formula; space group; system; theory; result
Sn₃Ge₅; No. 156; +2% [11̄00] uniaxial strain, lateral dimensions fixed; DFT-PBE; "mean NN distance 2.607 Å; minimum first-shell distance around Sn 2.670 Å; longest center-to-vertex distance in the Sn coordination polyhedron 2.872 Å"
ZrSe3; -; sheet, -0.8% biaxial strain in its plane; DFT-PBEsol; "mean NN distance 2.551 Å; out-of-plane distance between the outermost atoms 6.193 Å; minimum first-shell distance around Zr 2.723 Å; longest center-to-vertex distance in the Zr coordination polyhedron 2.826 Å"
Sn₄S₅Se₃; -; 2D sheet, +4.8% in-plane biaxial strain; DFT-PBEsol; "mean NN distance 2.647 Å; out-of-plane distance between the outermost atoms 3.224 Å; minimum first-shell distance around Sn 2.607 Å; longest center-to-vertex distance in the Sn coordination polyhedron 2.751 Å"
TeMoO₆; -; 2D sheet, at the lattice parameters of WMoO₆; DFT-PBE; "mean NN distance 1.847 Å; out-of-plane distance between the outermost atoms 6.789 Å; average Te-site bond length (5 nearest neighbors) 1.957 Å"
Mg2SnSiN4; I-4; +2% biaxial strain in the (001) plane, other dimensions held; DFT-PBEsol; "mean NN distance 1.907 Å; minimum first-shell distance around N 1.781 Å; longest center-to-vertex distance in the N coordination polyhedron 1.781 Å"
Ge₃Si₃N₈; No. 5; sheared by +4.5% between the [010] and [001] axes; DFT (LDA); "mean NN distance 1.747 Å; minimum first-shell distance around N 1.710 Å; longest center-to-vertex distance in the N coordination polyhedron 1.859 Å"
ScSbSTe2; -; sheet; DFT-PBE; "mean NN distance 2.824 Å; out-of-plane distance between the outermost atoms 6.805 Å; lattice parameter a 4.109 Å; average Sc-site bond length (3 nearest neighbors) 2.557 Å"
PbCdSe₂; No. 8; at the lattice parameters of PbZnSe₂; r2SCAN+rVV10; "mean NN distance 2.688 Å; average Cd-site bond length (3 nearest neighbors) 2.643 Å"
Na₂Au₂TeSe; No. 38; at the lattice parameters of Ag₂Au₂TeSe; DFT-PBE; "mean NN distance 2.798 Å; average Na-site bond length (2 nearest neighbors) 3.226 Å"
HfTi₃N₄; No. 221; at the lattice parameters of Ti₃CrN₄; DFT-PBEsol; "mean NN distance 2.088 Å; average Hf-site bond length (6 nearest neighbors) 2.088 Å"
Cs₂SnCdBr₃Cl₃; No. 47; at the lattice parameters of Cs₂SnGeBr₃Cl₃; DFT-PBEsol; "mean NN distance 2.916 Å; average Cd-site bond length (6 nearest neighbors) 2.713 Å"
RuPdGe; No. 129; (001)-plane biaxial strain: +3%, cell clamped out of plane; DFT-PBE; "mean NN distance 2.524 Å; minimum first-shell distance around Ge 2.518 Å; longest center-to-vertex distance in the Ge coordination polyhedron 2.881 Å"